Computed values

Within SevenNet-l3i5 (machine-learned potential), Cs3As in Fm-3m (at 2 GPa) is found to have a shear modulus (Hill average) of 6.85 GPa, a Young's modulus (Hill average) of 18.72 GPa, an elastic constant C11 of 26.96 GPa, an elastic constant C12 of 21.67 GPa, an elastic constant C44 of 12.67 GPa and a Poisson's ratio (Hill average) of 0.367.

CuAu-type NaBi was studied in SevenNet-l3i5 (machine-learned potential), where its volume equals 29 Å³/atom.

Within GFN1-xTB (tight binding), AlB₃As₄ in Pmm2, no. 25 is found to have a volume of 18 Å³/atom.

Within GGA-PBE, FeCo₇ in Cmm2, no. 35 ([010] axis strained uniaxially by -2%) is found to have a volume of 11 Å³/atom.